Computed values

Calculations on Sr2TiSnO6 [I4/m] (on the lattice of Sr2ZrSnO6) with GGA-PBE yield a lowest Γ-point phonon frequency excluding acoustic modes (imaginary reported as negative) of -50.26 cm^-1, a mean clamped-ion dielectric constant of 5.223, a polarization-averaged long-wavelength refractive index of 2.285 and an optical anisotropy Δn (n<sub>e</sub> − n<sub>o</sub>) of 0.014.
Calculations on half-Heusler yttrium palladium bismuthide with PET-MAD-S 1.6 (machine-learned potential) yield a lowest Γ-point phonon frequency excluding acoustic modes (imaginary reported as negative) of 126.8 cm^-1.
With SevenNet-0 (machine-learned potential), we obtain for Pb<sub>2</sub>HfTiO<sub>6</sub> [No. 99] a lowest Γ-point phonon frequency excluding acoustic modes (imaginary reported as negative) of 35.88 cm^-1.
With GGA-PBEsol, we obtain for BaTiO<sub>3</sub> (barium titanate) [No. 38] a lowest Γ-point phonon frequency excluding acoustic modes (imaginary reported as negative) of -75.51 cm^-1, a mean clamped-ion dielectric constant of 6.028 and a polarization-averaged long-wavelength refractive index of 2.455. Measurements on it find a refractive index of 2.395 (orthorhombic, at 589 nm, least principal value). Measurements on BaTiO3 (P4mm) find an electronic permittivity of 5.8 (square of refractive index).
Calculations on PbSnTe<sub>2</sub> [No. 166] with MACE-MPA-0 (machine-learned potential) yield a lowest Γ-point phonon frequency excluding acoustic modes (imaginary reported as negative) of 25.56 cm^-1.
With SevenNet-l3i5 (machine-learned potential), we obtain for PbLa2SnO6 [R3] a lowest Γ-point phonon frequency excluding acoustic modes (imaginary reported as negative) of 75.06 cm^-1.
With PET-OMAD-S (machine-learned potential), we obtain for HfN (hafnium nitride) [No. 194] (at 15 gigapascals) a lowest Γ-point phonon frequency excluding acoustic modes (imaginary reported as negative) of 136.4 cm^-1.
With GGA-PBE, we obtain for hawleyite (cadmium sulfide) (+3% isotropic strain within the (111) plane) a lowest Γ-point phonon frequency excluding acoustic modes (imaginary reported as negative) of 197.8 cm^-1.
Calculations on fluorite-type Al2Cu [Fm-3m] with GGA-PBE yield a lowest Γ-point phonon frequency excluding acoustic modes (imaginary reported as negative) of 254.6 cm^-1.
With GGA-PBEsol, we obtain for LuSi<sub>2</sub>NbO<sub>8</sub> [No. 119] a lowest Γ-point phonon frequency excluding acoustic modes (imaginary reported as negative) of 120.8 cm^-1, a mean clamped-ion dielectric constant of 4.462, a polarization-averaged long-wavelength refractive index of 2.112 and an optical anisotropy Δn (n<sub>e</sub> − n<sub>o</sub>) of 0.087.
Calculations on ZrTiN2Cl2 [Pmm2] with PBE+D3(BJ) yield a lowest Γ-point phonon frequency excluding acoustic modes (imaginary reported as negative) of 78.15 cm^-1.
Calculations on WNb<sub>3</sub> [No. 51] with PET-OMAD-S (machine-learned potential) yield a lowest Γ-point phonon frequency excluding acoustic modes (imaginary reported as negative) of 78.84 cm^-1.
Calculations on In5Ga2P4As3 [R3m] with GFN1-xTB (tight binding) yield a lowest Γ-point phonon frequency excluding acoustic modes (imaginary reported as negative) of 13.11 cm^-1.
With SevenNet-l3i5 (machine-learned potential), we obtain for Mg2TiGeO6 [R3] a lowest Γ-point phonon frequency excluding acoustic modes (imaginary reported as negative) of 178.3 cm^-1.
With PET-OMat-S+D3(BJ) (machine-learned potential), we obtain for LiYNCl [No. 160] a lowest Γ-point phonon frequency excluding acoustic modes (imaginary reported as negative) of 120.1 cm^-1.
With SevenNet-0 (machine-learned potential), we obtain for a sheet of WVS4 (+0.8% biaxial strain in its plane) a lowest Γ-point phonon frequency excluding acoustic modes (imaginary reported as negative) of 106.9 cm^-1.
Calculations on GeBi<sub>2</sub>S<sub>2</sub>Te<sub>2</sub> [No. 8] with MACE-MPA-0 (machine-learned potential) yield a lowest Γ-point phonon frequency excluding acoustic modes (imaginary reported as negative) of -130.9 cm^-1.
Calculations on Sr<sub>2</sub>HfSnO<sub>6</sub> [No. 87] with MACE-MPA-0 (machine-learned potential) yield a lowest Γ-point phonon frequency excluding acoustic modes (imaginary reported as negative) of -75.14 cm^-1.
With PET-OMat-S (machine-learned potential), we obtain for IrRhCu<sub>6</sub> [No. 187] a lowest Γ-point phonon frequency excluding acoustic modes (imaginary reported as negative) of 74.05 cm^-1.
Calculations on hcp copper (-1% isotropic strain within the (0001) plane) with GGA-PBEsol yield a lowest Γ-point phonon frequency excluding acoustic modes (imaginary reported as negative) of 105.2 cm^-1.
Calculations on cuprite-type silver oxide (-0.8% isotropic strain within the (110) plane) with GGA-PBEsol yield a lowest Γ-point phonon frequency excluding acoustic modes (imaginary reported as negative) of 43.34 cm^-1.
Calculations on TiYAl<sub>2</sub>O<sub>6</sub> [No. 123] with MACE-MPA-0 (machine-learned potential) yield a lowest Γ-point phonon frequency excluding acoustic modes (imaginary reported as negative) of -283.9 cm^-1.
Calculations on fluorite titanium dioxide with GGA-PBE yield a lowest Γ-point phonon frequency excluding acoustic modes (imaginary reported as negative) of -83.41 cm^-1.
With GGA-PBEsol, we obtain for KBaZrNbO<sub>6</sub> [No. 216] (+0.8% isotropic strain within the (001) plane) a lowest Γ-point phonon frequency excluding acoustic modes (imaginary reported as negative) of 65.00 cm^-1, a mean clamped-ion dielectric constant of 5.373, a polarization-averaged long-wavelength refractive index of 2.318 and an optical anisotropy Δn (n<sub>e</sub> − n<sub>o</sub>) of 0.001.